Calculated properties

Compound, Space group, System, Functional, Result
Al2TeSe4, "I4/m, No. 87", -, DFT (PBEsol), heat of formation -0.60 eV/atom
CdGa2GeAs4, "I-42m, No. 121", -, r2SCAN meta-GGA, calculated density 5.405 g/cc; mean NN distance 2.468 Å; lattice parameter a 5.809 Å; c-axis length 11.37 Å; Ge-site bond length averaged over the 4 nearest neighbours 2.437 Å
Cu2CdGeS2Se2, "Fmm2, No. 42", -, r2SCAN meta-GGA, volume per atom 21.4 Å³ per atom
potassium aurate(III), "C2/m, No. 12", -, HSE06 hybrid DFT, theoretical band gap 3.03 eV
Rb2SrCd2S4, "C2/m, No. 12", "(001) biaxial strain, ε = -1%", rev-vdW-DF2, theoretical band gap 1.62 eV
Ba3STe2, "I4/mmm, No. 139", -, HSE06 hybrid DFT, heat of formation -2.08 eV/atom
yttrium oxyselenide, "P-3m1, No. 164", -, r2SCAN meta-GGA, lowest ω_opt(Γ) (< 0 if imaginary) 139.4 cm-1; isotropic average of the lattice thermal conductivity tensor at 300 K 15.37 W/(m·K); in-plane (⊥ c) lattice thermal conductivity at 300 K 16.19 W/(m·K); lattice thermal conductivity κL along c at 300 K 13.73 W/(m·K); isotropic average of the lattice thermal conductivity tensor at 300 K in the absence of isotopic disorder 16.01 W/(m·K)
CuCd2GaSe4, "I-4, No. 82", in the CuCd2GaS4 lattice, DFT (PBEsol), lowest ω_opt(Γ) (< 0 if imaginary) -26.93 cm-1